Simulation summary

GGA-PBEsol run on magnesium acetylide (MgC2) (C2/m) finished: me* = 0.45 m0
r2SCAN meta-GGA run on ordered AgZnAl0.25Ga0.75Te3 (P1) finished: me* = 0.10 m0
EV93 run on ordered Mg0.5Cd0.5Se0.25Te0.75 (Amm2) finished: me* = 0.18 m0
GGA-PBEsol run on In2GaBNP3 (P1) (remark: doubtful: the gap is so narrow that the bands may be inverted) finished: me* = 0.21 m0
rSCAN run on SnZnSSe (R3m), nanosheet, 1-layer-thick film (remark: doubtful) finished: me* = 0.59 m0
mTASK run on zinc telluride (ZnTe) (R-3m) (remark: doubtful) finished: me* = 0.18 m0; vs experimental value: ZnTe (F-43m): electron mass 0.12 m_e (weighted average over directions)
DFT-LDA run on ZrAuGa (F-43m) finished: me* = 0.37 m0
r2SCAN+D3(BJ) run on ZrS2IBr (P-1) finished: me* = 2.25 m0
HSE06+D3(BJ) run on At2Br (C2), nanosheet, 1-layer-thick film finished: me* = 5.61 m0
GGA-PBEsol run on Sr2LaFeO6 (Fm-3m) (remark: not the ground state) finished: me* = 0.92 m0
GGA-PBEsol run on MgZnSe2 (Cm) finished: me* = 0.14 m0
r2SCAN meta-GGA run on LiBaBiCl6 (P312) finished: me* = 0.85 m0
optB88-vdW run on Tl2ZrBr6 (C2/m) finished: me* = 1.48 m0
GGA-PBEsol run on AgBC4P3N (R3m) finished: me* = 1.86 m0
rMGGAC run on BeHg2PbS4 (P-42m) finished: me* = 0.31 m0
GGA-PBEsol run on Pb4MgSeS4 (I4/m) finished: me* = 0.21 m0
r2SCAN meta-GGA run on CsRbAuCl (R3m) finished: me* = 0.46 m0
r2SCAN meta-GGA run on Li5AgV2S6Se2 (Cm) finished: me* = 2.47 m0
r2SCAN+D3(BJ)-ATM run on Li2Nb2Se3S (P3m1) finished: me* = 0.55 m0
GGA-PBEsol run on ordered CuAl0.5In0.25Ga0.25O2 (C2/m) finished: me* = 0.56 m0
HSE12s run on 4H-cadmium bromide, nanosheet, 4-layer-thick film finished: me* = 0.30 m0
r2SCAN meta-GGA run on SnGeO3 (P2_1/c) finished: me* = 0.58 m0
HSE06 hybrid DFT run on MgGePAs (I2_12_12_1) (remark: doubtful) finished: me* = 0.27 m0
r2SCAN+rVV10 run on In2SiS3 (P-1), nanosheet, 1-layer-thick film finished: me* = 0.78 m0